First-principles data

Crystal & Symmetry & Case & Theory & Result \\
\hline
MgO & - & Nb$_\text{Mg}$ center, 3.7% Nb & PBEsol+DMFT & max. long-lived d moment (PM state) 2.773 μB; largest equal-time local magnetic moment of any d shell 2.897 μB \\
Al$_6$RhBa & P4/mmm & neutral Al$_\text{Rh}$ center, 32-atom cell & DFT (LDA) & electronic density of states near the Fermi level (within about 0.4 eV) 0.331 states/eV per atom \\
HgZnTe2 & I-42d & (110) surface, 11.1 Å film & DFT (LDA) & valence band maximum below the vacuum level 5.2 eV \\
SrGa6 & P4/nbm & (101) surface, 4.8 Å film & HISS & calculated energy band gap 0.0 eV \\
Na$_2$HOBr & P2$_1$/m & (010) facet, 7.4 Å film & HISS+SOC & calculated energy band gap 5.7 eV \\
YB$_6$ & Pm-3m & Nb$_\text{Y}$ center, 1 in 8 & DFT-PBEsol & electronic density of states near the Fermi level (within about 0.4 eV) 0.138 states/eV per atom \\
TiP$_2$O$_6$F$_2$ & P-3 & Ge$_\text{P}$ center, 1 in 6 & DFT (LDA) & calculated gap between the highest occupied and lowest unoccupied levels 0.000 eV \\
Mg2SiO4 & P-3m1 & Pd substituting for Si, 1 in 6 & M08-SO & calculated gap between the highest occupied and lowest unoccupied levels 6.382 eV \\